First-principles data

| crystal | system | functional | remark | mean Bader charge per cation in cation plane 1 [e] | mean Bader charge per cation in cation plane 2 [e] | mean Bader charge per cation in cation plane 3 [e] | mean Bader charge per cation in cation plane 4 [e] | mean Bader charge per cation in cation plane 5 [e] | mean Bader charge per cation in cation plane 6 [e] |
|---|---|---|---|---|---|---|---|---|---|
| short-circuited Ag(001)/KNbO3(001)/Ag(001) capacitor with a tetragonal P4mm film | 17 cation planes thick, ending in KO, fcc Ag strained to fit the film, abrupt single-domain model, planes counted from the interface that the polarization points away from | r2SCAN+rVV10 | not checked against measurements | 0.80 | 2.85 | 0.83 | 2.87 | 0.83 | 2.87 |
| short-circuited Al(001)/KNbO3(001)/Al(001) capacitor with a tetragonal P4mm film | 17 cation planes thick, ending in KO, fcc Al strained to fit the film, abrupt single-domain model, planes counted from the interface that the polarization points away from | r2SCAN+rVV10 | not checked against measurements; an electrode reconstructed | 0.78 | 2.85 | 0.83 | 2.86 | 0.83 | 2.86 |
| shorted metal-ferroelectric-metal structure of Pca2_1 Hf0.5Zr0.5O2(001) with Mo(110) as top and bottom electrodes | 8 cation planes thick, ordered alloy, bcc Mo strained to fit the film, abrupt single-domain model, polarization counted from cubic fluorite, with 1/2 O removed and 1/2 N added for each outermost cation at its top interface, polarized toward the top interface, planes counted from the interface that the polarization points away from | r2SCAN+rVV10 | not checked against measurements | 2.44 | 2.67 | 2.67 | 2.67 | 2.67 | 2.67 |
| slab of hexagonal wurtzite AlN(0001) in contact on both sides with the (0001) surface of short-circuited hafnium electrodes | 8 cation planes thick, hcp Hf strained to fit the film, single domain, planes counted from the interface that the polarization points away from | r2SCAN+rVV10 | not checked against measurements; an interface reacted | 0.22 | 2.40 | 2.40 | 2.40 | 2.40 | 2.40 |
| wurtzite-phase Al0.67Sc0.33N(0001) capacitor with MoO2-terminated SrMoO3(001) top and bottom electrodes shorted together | 8 cation planes thick, ordered alloy with zigzag chains of the rarer cation, cubic perovskite SrMoO3 strained to fit the film, single domain, polarity named as it started, planes counted from the interface that the polarization points away from | r2SCAN+rVV10 | not checked against measurements; the film didn't stay uniform, so its phase and any polarization are only the starting ones; an electrode reconstructed; an interface reacted | 2.24 | 2.23 | 2.22 | 2.23 | 2.23 | 2.22 |
| a shorted capacitor of wurtzite Al0.67Sc0.33N (0001) between SrO-ended SrIrO3(001) electrodes | 8 cation planes thick, ordered alloy with zigzag chains of the rarer cation, cubic perovskite SrIrO3 strained to fit the film, single domain, polarity named as it started, planes counted from the interface that the polarization points away from | r2SCAN+rVV10 | not checked against measurements; the electrode is strained by up to 5.1%; the film didn't stay uniform, so its phase and any polarization are only the starting ones; an electrode reconstructed; an interface reacted | 2.20 | 2.22 | 2.23 | 2.23 | 2.23 | 2.23 |
| a shorted capacitor of tetragonal (P4mm) PbTiO3 (001) between Ir(001) electrodes | 17 cation planes thick, ending in PbO, fcc Ir strained to fit the film, abrupt single-domain model, planes counted from the interface that the polarization points away from | r2SCAN+rVV10 | not checked against measurements | 1.41 | 2.28 | 1.42 | 2.28 | 1.42 | 2.28 |
| orthorhombic (Pca2_1) Hf0.5Zr0.5O2(001) ferroelectric capacitor with O-terminated IrO2(100) electrodes at zero bias | 8 cation planes thick, ordered alloy, rutile IrO2 strained to fit the film, abrupt single-domain model, polarization counted from cubic fluorite, polarized from bottom to top, with one O vacancy in the outermost layer at the top interface, one per 79 Å², neutral cell, planes counted from the interface that the polarization points away from | r2SCAN+rVV10 | not checked against measurements; the film became distorted at an interface | 2.65 | 2.67 | 2.68 | 2.67 | 2.67 | 2.67 |
| slab of hexagonal wurtzite AlN(0001) in contact on both sides with the (0001) surface of short-circuited cobalt electrodes | 8 cation planes thick, hcp Co strained to fit the film, abrupt single-domain model, planes counted from the interface that the polarization points away from | r2SCAN+rVV10 | not checked against measurements; an electrode reconstructed | 2.40 | 2.40 | 2.40 | 2.40 | 2.40 | 2.40 |
| a shorted capacitor of wurtzite GaN (0001) between Cr(110) electrodes | 8 cation planes thick, bcc Cr strained to fit the film, single domain, planes counted from the interface that the polarization points away from | r2SCAN+rVV10 | not checked against measurements; an interface reacted | 1.21 | 1.62 | 1.62 | 1.62 | 1.62 | 1.62 |
| a shorted capacitor of polar (Pca21) Hf0.5Zr0.5O2 (111) between Ru(0001) electrodes | 6 cation planes thick, ordered alloy, hcp Ru strained to fit the film, abrupt single-domain model, polarization counted from cubic fluorite, with 1/2 O removed and 1/2 N added for each outermost cation at its top interface, polarized toward the top interface, planes counted from the interface that the polarization points away from | r2SCAN+rVV10 | not checked against measurements | 2.57 | 2.67 | 2.67 | 2.67 | 2.67 | 2.45 |
| a shorted capacitor of polar (Pca21) Hf0.5Zr0.5O2 (001) between Cu(111) electrodes | 8 cation planes thick, ordered alloy, fcc Cu strained to fit the film, abrupt single-domain model, polarization counted from cubic fluorite, planes counted from the interface that the polarization points away from | r2SCAN+rVV10 | not checked against measurements | 2.59 | 2.67 | 2.67 | 2.67 | 2.68 | 2.68 |
| orthorhombic (Pca2_1) Hf0.5Zr0.5O2(001) ferroelectric capacitor with Ta-terminated TaN(111) electrodes at zero bias | 8 cation planes thick, ordered alloy, rock-salt TaN strained to fit the film, abrupt single-domain model, polarization counted from cubic fluorite, polarized from bottom to top, with one O vacancy in the outermost layer at the bottom interface, one per 79 Å², neutral cell, planes counted from the interface that the polarization points away from | r2SCAN+rVV10 | not checked against measurements; an electrode reconstructed | 2.29 | 2.66 | 2.67 | 2.67 | 2.67 | 2.67 |
| ferroelectric orthorhombic (Pca2_1) HfO2 (001) film sandwiched between short-circuited VO2-terminated SrVO3(001) electrodes | 8 cation planes thick, cubic perovskite SrVO3 strained to fit the film, abrupt single-domain model, polarization counted from cubic fluorite, planes counted from the interface that the polarization points away from | r2SCAN+rVV10 | not checked against measurements; the electrode is strained by up to 7.2%; an electrode reconstructed | 2.65 | 2.66 | 2.66 | 2.66 | 2.66 | 2.66 |
| short-circuited Rh(001)/PbTiO3(001)/Rh(001) capacitor with a tetragonal P4mm film | 17 cation planes thick, ending in TiO2, fcc Rh strained to fit the film, abrupt single-domain model, planes counted from the interface that the polarization points away from | r2SCAN+rVV10 | not checked against measurements | 2.21 | 1.44 | 2.30 | 1.43 | 2.30 | 1.43 |
| zero-bias junction of w-Al0.67Sc0.33N(0001) with Ti-terminated TiN(111) on both sides | single-domain ordered alloy film of 6 cation planes, less abundant cation in zigzag chains, atomically sharp contacts to rock-salt TiN strained to the film, first plane at the interface P points away from | r2SCAN+rVV10 | not checked against measurements; the electrode is strained by up to 5.6% | 2.15 | 2.23 | 2.23 | 2.23 | 2.22 | 1.73 |